First-principles data

Hf3 Se8 Ti1 (space group P1) / r2SCAN / enthalpy of formation -1.28 eV per atom
Cu2 Ge1 K2 S4 (space group P2/c), Ca on the K site (Ca_K) (site 2 of 2), 1 out of 8 / vdW-DF2 (remark: doubtful: it includes the strain energy of another functional's geometry) / substitutional energy -0.43 eV
Co1 Hf2 Ni3 Si4 (space group P-4m2), Bi on the Si site (Bi_Si) (next to 2 Co, 2 Ni and 1 Si), 25% Bi doping / r2SCAN / electronic DOS in a window of about ±0.4 eV centered on the Fermi energy 0.489 states/eV per atom / spin polarization P close to the Fermi level -5.83 % / total magnetization of the cell 1.164 μB / maximum site-projected spin moment 1.090 μB
Ru1 Sn3 Sr1 (space group I4mm) / r2SCAN / a-axis length 4.831 Å / c 11.10 Å
La2Zr3Zn2 (space group R3m), (11-20) surface, 5.1 Å film / vdW-DF-cx / electronic DOS in a window of about ±0.2 eV centered on the Fermi energy 1.278 states/eV per atom
Cl6 Mn1 Rh1 (space group C2), free-standing 2D crystal, number of layers: 2 / r²SCAN+rVV10 / energy of cleavage 0.23 J/m²
CaAl2O4 (space group P21/m), C substituting for O (site 3 of 4), 12.5% C / EV93 / total magnetization of the cell 1.999 μB / maximum site-projected spin moment 0.742 μB
Mo1 Si4 Ta7 (space group Imma), dopants far apart / HSE06 (remark: doubtful: it includes the strain energy of another functional's geometry) / binding energy E_b of the defect pair (negative for attraction) 0.003 eV
Co1 Sc1 Zr2, film with its surfaces parallel to the (100) planes, thickness: approx. 9 Å, indexing: ordered cell, substitution: Ir for outermost Co / LDA / electronic DOS in a window of about ±0.2 eV centered on the Fermi energy 1.328 states/eV per atom / maximum site-projected spin moment 0.000 μB
PdAu7Ag4 (space group P-1), neutral Ag-on-Au antisite (site 4 of 4), 24-atom cell, from the pure elements / PET-OMAD-S (machine-learned potential) / E_f -0.02 eV
Cs1 Na1 Te1 (space group P4/nmm), (100) facet, 5.2 Å slab / r2SCAN / electron affinity 0.86 eV
MgCu2Zn4 (space group R-3m), (0001) surface, 12.4 Å film / WC (remark: doubtful: it includes the strain energy of another functional's geometry) / surface formation energy 1.79 J/m²